Compound  Space group  Case  Method  Remark  Result
ordered PbS0.4Se0.6  #139  -  DFT-HSE06  -  formation enthalpy -0.59 eV atom⁻¹
Mg2Sc6CO  #225  -  DFT-HSE06  -  calculated band-gap energy 0.00 eV
ZnPbBi2  I-42d  on the lattice of ZnSnBi2  r²SCAN+SOC  -  density of electronic states g(E) within roughly 0.2 eV on either side of the Fermi level 0.181 states/eV per atom
Hf2Si  I4/mcm  +2.4% biaxial strain in the (001) plane, other dimensions held  HSEsol  without LO-TO splitting  ω_max(Γ) 335 1/cm